Computed values

Within r2SCAN with a full core hole, the O atom (of those within 4 Å) whose 1s level changes most at an O vacancy (charge +2) in low-density amorphous InGaZnO₄ (5.24 g/cm³) (remark: such values missed their lab check; a learned potential made the glass; most sites include a lasting rearrangement of the glass) is found to have a 16-site average of the O K-edge NEXAFS centroid shift with respect to the same atom in the defect-free cell of -0.14 eV, an O K-edge XANES centroid shift vs. the same atom without the defect (min of 16 sites) of -0.55 eV, a shift in the center of gravity of the O K-edge absorption spectrum relative to the same atom in the defect-free structure, highest value among 16 sites of 0.16 eV and a site-to-site variation in the centroid shift of the oxygen K-edge absorption spectrum (1σ, 16 sites) of 0.21 eV.
A hydroxyl's O at interstitial H (charge +1) in amorphous InZnO_x (In/Zn = 1/1) was studied in LAK with a full core hole on r2SCAN geometries (remark: such values missed their lab check; a learned potential made the glass; some sites aren't minima in HSE06; most sites include a lasting rearrangement of the glass), where its O K-edge XAS center-of-mass shift vs. the same atom with no defect (avg. of the 3 sites with 1 O–In and 2 O–Zn bonds) equals 1.05 eV and its shift of the centroid of the O K-edge absorption (relative to the same atom without the defect, mean over the 3 sites where it's bonded to 3 Zn) equals 0.94 eV.